r²SCAN+rVV10 run on SiO₂ (amorphous, OH surface density 4.1/nm²), etch step (*O)3SiF + PF5(g) → (*O)2SiF2 + *OPF4 (PF5 breaking the Si-O back bond), Si site with initial bond lengths Si-F 1.58 Å and Si-O 1.60, 1.61, 1.63 Å, breaking the 1.60 Å bond, 1.45 nm² cell (remark: one patch of a glass that a learned potential made; one site of one small amorphous model; the reference surface relaxed to a lower form; the surface is metastable, as it has a lower form; charges from the smooth valence density) finished: q_Bader(reacting Si) at the TS = 3.27 e, q_Bader(reacting O) at the TS = -1.58 e, q_Bader(reacting P) at the TS = 3.84 e, q_Bader(reacting F) at the TS = -0.81 e
DFT (r2SCAN) run on Si [Fd3̄m], Be interstitial at the perfect 60° dislocation, Burgers vector 1/2⟨110⟩, line along ⟨110⟩, glide plane (111), core structure: glide set, with a 5/7 ring and its core atoms paired along the line, one defect per 15.4 Å of line (remark: this method missed its lab check; the clean dislocation would itself be charged) finished: dislocation binding energy with the Fermi level at the middle of the band gap, positive if attractive, defect charge +1 in the bulk and 0 at the dislocation core = 1.35 eV
PBEsol on HSE06 geometries run on amorphous Al2O3 on amorphous InGa3Zn2O8, O vacancy with added S (charge +6; 0.3 Å into the amorphous InGa3Zn2O8 from the interface; nearest its centre are S at 0.0 Å, O at 1.5 Å and O at 1.6 Å) in a stack (remark: atoms' shifts narrowly missed their lab check; one small model of the interface; includes a wider rearrangement of the stack; an unsure alignment; atoms move off their sites; the passivant doesn't stay bonded at the defect) finished: initial-state Al 2p BE with the defect minus that without it, for one atom 3.0 Å from the defect center = 0.76 eV, initial-state O 1s BE with the defect minus that without it, for one atom 3.2 Å from the defect center = 0.36 eV, initial-state Zn 2p BE with the defect minus that without it, for one atom 3.2 Å from the defect center = 1.20 eV, initial-state O 1s BE with the defect minus that without it, for one atom 3.3 Å from the defect center = 0.91 eV, initial-state ΔBE(O 1s) due to the defect (single atom, lower ΔBE of 2 site types 3.4 Å from defect center) = 1.22 eV, defect-induced O 1s core-level binding energy shift (initial-state approximation, single atom at 3.4 Å from the defect centre, higher-valued of 2 groups there) = 1.57 eV
DD-PBE0 on HSE06 geometries run on β-Si3N4 [P63/m], C on Si's site next to Hf on Si's site, charge -1, spin 1/2, about Cs symmetry, nucleus: Si with 4 N at 1.69 to 1.73 Å, 2.68 Å from the atom with the most spin (remark: the isotropic part lacks core polarization) finished: ²⁹Si isotropic hyperfine coupling constant = -95.0 MHz, ²⁹Si anisotropic HFCC A_aniso (A∥ = A_iso + 2A_aniso) = -5.76 MHz
PBEsol on r²SCAN geometries run on TiN [Fm3̄m], Hf diffusion via vacancies, Ti-site substitutional–vacancy pair, vacancy also on the Ti site (remark: not checked against measurements) finished: solute–vacancy binding energy (positive = attractive) = 0.15 eV
DFT (PBEsol) run on Cu [Fm3̄m], random distribution of Cl on the Cu sublattice, 5.8 defects per 100 lattice sites finished: root-mean-square displacement of atoms from their ideal lattice positions = 0.16 Å, largest principal strain against the perfect crystal at equal volume, in any cell, uncertain by up to 2 points = 0.8 %
rev-vdW-DF2//r²SCAN+rVV10 run on a-HfO₂ surface, no adsorbates, etch step *HfBr3 + HBr(g) → *HfBr3-Br + H (on 1 O), where Br is shared with Hf and Hf (HBr splitting its H-Br bond; once the site has reacted with 3 HBr), in-plane supercell area: 1.19 nm2 (remark: not checked against measurements; a higher saddle may lie on the way; a lower path may exist; a surface atom is also pulled from its site; one patch of a glass that a learned potential made; other bonds change too; the product isn't quite the equation's; the saddle covers only a later part of the step; the saddle covers only part of the step; the saddle may be that of another motion) finished: reverse activation barrier, Ea,rev = 0.71 eV
CCSD(T)//ωB97X-D3(BJ) run on gas-phase dissociative electron attachment e⁻ + InMe2(iBu) → InMe2 + iBu⁻ (remark: not checked against measurements) finished: thermochemical onset at 0 K = 2.54 eV